1. CaPt₄Ag in No. 216, point defect In_Ag, 1/8 substitution: r²SCAN energy of substitution -0.84 eV
2. ordered Zr₀.₅Ti₀.₅TaSi₄ in No. 25, point defect Pb_Ti, 1/4 substitution: HSE06 (remark: doubtful: it includes the strain energy of another functional's geometry) energy of substitution 6.43 eV
3. ordered Hg₀.₅Zn₀.₅Se₀.₅Te₀.₅ in No. 115, point defect Ga_Zn (next to 4 Se), 1/8 substitution: r2SCAN+D3(BJ)-ATM energy of substitution 1.00 eV
4. CsAgCdTe2 in I-4m2, Al substituting for Cd, 1 in 5: mBEEF energy of substitution 0.97 eV
5. SrPtZn in No. 194, point defect Ga_Zn, 1/8 substitution: vdW-DF2 (remark: doubtful: it includes the strain energy of another functional's geometry) energy of substitution -0.02 eV
6. ordered ZrGe₁.₅Si₀.₅N₄ in No. 160, point defect Sn_Si, 1/4 substitution: PET-OMat-S (machine-learned potential) energy of substitution 2.01 eV
7. Au₈Ag₃Al₂ in No. 65, point defect Ge_Al, 1/4 substitution: HSE06 (remark: doubtful: it relaxed to a cell whose proportions differ from the given one's by over 8%) energy of substitution 1.33 eV
8. YAg8Al4 in C2/m, Zn substituting for Al, 1 in 8: HSE06 energy of substitution 0.24 eV
9. TaWSSe₃ in No. 164, point defect I_Se (site 2 of 3), 1/18 substitution: r2SCAN+D3(BJ) energy of substitution 0.36 eV
10. RbCuTe3 in C2/c, Zn substituting for Cu, 1 in 6: PET-OMat-S (machine-learned potential) (remark: doubtful: it relaxed to a cell whose proportions differ from the given one's by over 8%) energy of substitution -0.35 eV
11. HfAgGe2 in P4/nmm, Al substituting for Ge (next to 4 Ge and 4 Hf), 1 in 16: r²SCAN energy of substitution -0.03 eV
12. BaSr₂Mg in No. 12, point defect Cd_Mg, 1/8 substitution: PBEsol energy of substitution -0.51 eV
13. MgCrPd₆ in No. 47, point defect Cu_Cr, 1/4 substitution: r²SCAN energy of substitution 0.52 eV
14. TaSe₂ in No. 187, point defect Sn_Se (site 1 of 4), 1/32 substitution: HSE06+D3(BJ) (remark: doubtful: the cells may differ in a second way, such as a distortion that only some of them made, so their differences needn't come from the stated change) energy of substitution 1.43 eV
15. Pb₂GeBr₆ in No. 162, point defect Sb_Pb, 1/6 substitution: rVV10 (remark: doubtful: the cell's symmetry or starting geometry may have kept it from a lower structure) energy of substitution 2.25 eV
16. Ba4ZnIn2 in I4/mmm, Pb substituting for In, 1 in 8: optB88-vdW (remark: doubtful: it includes the strain energy of another functional's geometry) energy of substitution -0.36 eV
17. Ti₆Ni₇Al₁₆ in No. 225, point defect Si_Al (12-fold site), 1/16 substitution: PBEsol energy of substitution -0.57 eV
18. φ-AgIn₂ in No. 140, point defect Be_In, 1/16 substitution: PBEsol energy of substitution 1.37 eV
19. Mg2Zn5O7 in Imm2, Hg substituting for Zn (site 1 of 3), 1 in 10: SCAN+rVV10 (remark: doubtful: it includes the strain energy of another functional's geometry) energy of substitution 3.14 eV
20. Ba2Y2Ge2O in I4/mmm, P substituting for O, 1 in 5: PBEsol energy of substitution 4.62 eV
21. Nb5Mo in P4/mmm, Ti substituting for Nb (site 1 of 3), 1 in 20: r²SCAN energy of substitution 0.21 eV
22. ordered Zr₀.₅Ti₀.₅FeIrAl in No. 115, point defect Zn_Fe, 1/8 substitution: HSE06 (remark: doubtful: it includes the strain energy of another functional's geometry) energy of substitution 0.05 eV
23. Ba₃Ga₅ in No. 194, point defect Sr_Ba (18-fold site), 1/12 substitution: HSE06 energy of substitution 0.29 eV
24. L12 Ni3Ge in Pm-3m, In substituting for Ge, 1 in 8: PBEsol energy of substitution 1.24 eV
25. B2 PdAl, point defect Ni_Pd, 1/16 substitution: optB86b-vdW (remark: doubtful: it includes the strain energy of another functional's geometry) energy of substitution 0.55 eV
26. rhombohedral perovskite LaGaO₃, point defect Hg_Ga, 1/6 substitution: PBEsol energy of substitution 6.46 eV
27. CdSnO3 in Pnma, Bi substituting for Cd, 1 in 8: SevenNet-l3i5+D3(BJ) (machine-learned potential) energy of substitution 0.17 eV
28. A15 V₃Si, point defect Mo_Si, 1/8 substitution: rev-vdW-DF2 (remark: doubtful: it includes the strain energy of another functional's geometry) energy of substitution 1.50 eV
29. Ti₅Sn₃ in No. 193, point defect Cd_Sn, 1/12 substitution: HSE06 (remark: doubtful: it includes the strain energy of another functional's geometry) energy of substitution 1.56 eV
30. Zr3Ge2SiN8 in Imm2, Nb substituting for Zr (6-fold site), 1 in 6: HSE06 energy of substitution 1.40 eV
31. double perovskite Sr2AlTaO6 in Fm-3m, In substituting for Sr, 1 in 8: MACE-MPA-0 (machine-learned potential) energy of substitution 5.25 eV
32. BaPdAgSb2 in Cmme, Bi substituting for Sb (4-fold site), 1 in 12: HSE06 energy of substitution 0.32 eV